Simulation summary

Crystal & Space group & Functional & Electrons per atom (filled shells, Co 3d) & Band centre from the valence band top (filled shells, Co 3d) [eV] & Electrons per atom (filled shells, H 1s) & Band centre from the valence band top (filled shells, H 1s) [eV] & Electrons per atom (filled shells, C 2p) & Band centre from the valence band top (filled shells, C 2p) [eV] \\
\hline
C12H22Co5O14 & P-1 & r2SCAN+rVV10 & 7.2 & -1.96 & 0.6 & -6.28 & 2.6 & -6.24 \\